Calculated properties

| crystal | space group | system | functional | remark | distance from the Sn atom to its nearest neighbour, N (charge 0) [Å] | displacement of the Sn atom from the lattice site (charge 0) [Å] | distance from the Sn atom to its nearest neighbour, N (charge -1) [Å] | displacement of the Sn atom from the lattice site (charge -1) [Å] |
|---|---|---|---|---|---|---|---|---|
| YAl3N4 | Cm | Sn on Al's site, an ordered alloy, on the 2a site with 4 N neighbours at a mean 1.96 Å | r2SCAN meta-GGA | this charge state isn't settled | 2.13 | 0.08 | 2.18 | 0.15 |